Calculated properties

iron cluster (n = 2) on a bare TiN(100) substrate, lowest-energy structure lying parallel to the surface; r²SCAN+rVV10; shortest Fe-Fe distance in the cluster: 2.51 Å; d$_{min}$ to surface N: 1.87 Å; net atomic charge summed over the cluster, Bader method: 0.05 e; cluster net spin magnetic moment from Hirshfeld analysis: 6.8 Bohr magnetons; E$_{adh}$ (vs. isolated cluster at its as-adsorbed geometry, positive if bound): 4.09 eV